Calculated properties

[DFT-r2SCAN] (010) Co6Fe surface (space group No. 12): surface formation energy = 2.50 J/m^2
[DFT-r2SCAN] (11-21) Ga2Pd3Y surface (space group No. 191): surface formation energy = 1.24 J/m^2
[DFT-r2SCAN] (100) Ag8Ge3Hg4O16V surface (space group No. 8): surface formation energy = 0.50 J/m^2
[DFT-r2SCAN] (011) AlIr3 surface (space group No. 44): surface formation energy = 2.40 J/m^2
[DFT-r2SCAN] Mg2Si5N8 (space group Pmn21), (100) surface: surface formation energy = 2.21 J/m^2
[DFT-r2SCAN] (100) AlFe3Si5Ta3 surface (space group No. 71): surface formation energy = 2.32 J/m^2
[r2SCAN+U] (110) schafarzikite-type NiO4Sb2 surface: surface formation energy = 0.35 J/m^2
[DFT-r2SCAN] (11-21) CTi6 surface (space group No. 162): surface formation energy = 2.28 J/m^2
[r2SCAN+rVV10] (001) Ca4Sb2Te surface (space group No. 122): surface formation energy = 0.81 J/m^2
[r2SCAN+rVV10] (10-14) Ge3LiSbTe5 surface (space group No. 160) (remark: may be polar): surface formation energy = 0.43 J/m^2
[DFT-r2SCAN] (001) Fe2Si2Zr surface (space group No. 139): surface formation energy = 2.25 J/m^2
[DFT-r2SCAN] (021) Rh2Sn7Sr3 surface (space group No. 65): surface formation energy = 0.72 J/m^2
[DFT-r2SCAN] (103) AlC2V5 surface (space group No. 71): surface formation energy = 2.63 J/m^2
[DFT-PBEsol] (201) B2Co5GaSc2 surface (space group No. 127), non-spin-polarized: surface formation energy = 2.66 J/m^2
[DFT-r2SCAN] (11-22) BGdNi4 surface (space group No. 191): surface formation energy = 2.05 J/m^2
[r2SCAN+rVV10] (100) CaPbTe2 surface (space group No. 141): surface formation energy = 0.37 J/m^2
[DFT-r2SCAN] (112) Ga24Nb7Zr surface (space group No. 123): surface formation energy = 1.55 J/m^2
[DFT-r2SCAN] FeWN2 (space group P63/mmc), (10-13) surface: surface formation energy = 2.43 J/m^2
[DFT-r2SCAN] (100) Ag8BiGa7O16 surface (space group No. 1): surface formation energy = 0.81 J/m^2
[r2SCAN+rVV10] (001) F8Ge2Hf surface (space group No. 12): surface formation energy = 0.12 J/m^2
[DFT-r2SCAN] (100) Mg6Cu16Si7-type Ge7Hf6Ni16 surface, non-spin-polarized: surface formation energy = 2.30 J/m^2
[r2SCAN+rVV10] (001) O4PbZr surface (space group No. 88): surface formation energy = 1.26 J/m^2
[DFT-r2SCAN] Lu3Ir3Ga8 (space group Immm), (011) surface: surface formation energy = 1.36 J/m^2
[DFT-r2SCAN] Ag2MoO4 (space group Fd-3m), (100) surface (remark: may be polar): surface formation energy = 0.84 J/m^2